crystal; space group; case; theory; remark; vacuum work function [eV]
Ag4Zn2Ga5(001); C2/m; thickness t = 6.3 Å; r2SCAN+SOC; -; 4.4
ZrNbCAs(11-20); P-3m1; thickness t = 8.4 Å; HSE12s; doubtful: the differences between the cells may be largely numerical noise or rounding; 3.9
BaPdSbO6(11-20); P312; thickness t = 10.5 Å; GGA-PBEsol; -; 6.7
NiCuTe; -; slab model of the (001) surface, ~12 Å thick, indexed on the ordered crystal's axes, outermost Cu replaced by Fe; GGA-PBEsol; -; 4.2
Co2GaGe2(0001); P-3m1; thickness t = 4.7 Å; WC; doubtful; 4.9
Zr3RhN(110); Cmcm; thickness t = 6.2 Å; r2SCAN+SOC; -; 3.0
Ba3In2Ge2; Immm; (100) surface, 11.2 Å film; GGA-PBEsol; -; 3.2
PdNi(11-20); P3m1; thickness t = 6.6 Å; r2SCAN meta-GGA; -; 4.6
Sc2TaNbGe2; -; slab model of the (001) surface, ~15 Å thick, outermost Sc replaced by Zr; optB86b-vdW; -; 3.1
heazlewoodite-type Ni3Se2(10-10); -; thickness t = 5.1 Å; HSE06 hybrid DFT; -; 5.1
Ta3V2C5(100); C2/m; thickness t = 4.4 Å; r2SCAN+SOC; -; 4.4
Nb5Pd4As4; -; (110) film, about 7 Å thick; GGA-PBEsol; -; 4.3
YNiAu(001); P21/c; thickness t = 13.7 Å; DFT-LDA; -; 3.8
MgHf2S4(001); C2/m; thickness t = 5.5 Å; r2SCAN+rVV10; -; 5.4
TiVN; P3m1; (11-20) surface, 5.8 Å film; GGA-PBEsol; -; 3.4
TiSnSe2Te2; P2/m; sheet, 2 layers; HSE06+D3(BJ); doubtful; 5.5
MnIr5; Cmmm; (010) surface, 5.7 Å film; HSE06 hybrid DFT; doubtful; 5.3
ZrTaC(110); C2/m; thickness t = 9.1 Å; SG4; -; 2.9
Ag3InSn2; Cmcm; (010) surface, 4.3 Å film; r2SCAN meta-GGA; -; 4.2
PtAuAgZn(110); P4mm; thickness t = 8.1 Å; OFR2; -; 4.7
LaPb(001); I41/amd; thickness t = 5.5 Å; GGA-PBEsol; -; 2.7
MnFe3Ni(110); I4mm; thickness t = 5.9 Å; r2SCAN meta-GGA; doubtful; 4.5
GaSnBi; I4mm; (110) surface, 12.2 Å film; GGA-PBEsol; -; 4.1
CoNi5Cu4(110); P4/mmm; thickness t = 5.2 Å; GGA-PBEsol; -; 5.0
Ti4MoCo3(110); P4/mmm; thickness t = 8.5 Å; r2SCAN+rVV10; -; 4.3
CoNiCu(100); P4/nmm; thickness t = 6.2 Å; GGA-PBEsol; -; 4.6
UTcC2(001); Pnma; thickness t = 11.0 Å; GGA-PBEsol; -; 4.7
HfCoSi(100); P4/nmm; thickness t = 11.1 Å; DFT-LDA; -; 4.3
Ti3In(100); Pmmn; thickness t = 11.8 Å; GGA-PBEsol; -; 4.4
IrRh(100); Pmmn; thickness t = 12.1 Å; r2SCAN meta-GGA; -; 4.7
Ta3TiC4(11-20); R-3m; thickness t = 4.7 Å; GGA-PBEsol; -; 4.1
ZrTaIr2(110); P4/mmm; thickness t = 8.4 Å; GGA-PBEsol; -; 4.3